DFT results

compound  space group  method  result
Ba$_2$CoRuO$_6$  C2/m  r2SCAN+U  elastic stiffness C44 33.8 GPa; elastic stiffness C55 41.9 GPa; elastic stiffness C66 65.7 GPa; elastic stiffness C15 1.7 GPa; elastic stiffness C25 6.0 GPa; elastic stiffness C35 6.9 GPa
Sc$_2$Rh$_{12}$P$_7$  P$\bar{6}$  r2SCAN  real relative permittivity (n² − k²) at 633 nm 7.2; ε$_2$ at 633 nm 21
TiPN3  P-1  r2SCAN  elastic stiffness C45 3.1 GPa; elastic stiffness C46 1.8 GPa; elastic stiffness C56 -0.1 GPa
CuCr3(PO4)4  Pm  r2SCAN+U  formation enthalpy -2.25 eV atom⁻¹
C5H4ClGeNOS  P21/c  r2SCAN+rVV10  conduction-band density-of-states effective mass 5.6 mₑ; conduction-band effective DOS at 300 K 3.4e+20 cm^-3; energy separation to the next conduction band 0.00 eV; effective mass of a hole (m*$_h$) 4.7 mₑ; m$_{dh}$* 6.4 mₑ; effective density of states for holes at T = 300 K 4e+20 cm^-3
Ga3Al4  Immm  r2SCAN  electronic density of states at the Fermi level N(E$_F$) 0.37 per eV per atom
Ti$_2$Fe$_3$Si$_4$  Cmce  r2SCAN  orbital-resolved DOS at E$_F$ for Ti 3d (eV⁻¹ per Ti atom) 0.68; orbital-resolved DOS at E$_F$ for Fe 3d (eV⁻¹ per Fe atom) 0.64; orbital-resolved DOS at E$_F$ for Si 3p (eV⁻¹ per Si atom) 0.097
Tl$_3$BS$_3$  P2$_1$/m  HSE06  theoretical minimum direct band gap 2.02 eV; theoretical fundamental gap including spin–orbit effects 1.64 eV; theoretical smallest direct gap including spin–orbit coupling (SOC) 1.87 eV